Computed values

Calculations on VMoWNbO8 (space group Pmmm) with DFT-PBE (remark: doubtful: it includes the strain energy of another functional's geometry) yield a ΔE_mix vs. Pmmm VW₂NbO₈ and Pmmm VMo₂NbO₈ of 1.493 meV/atom.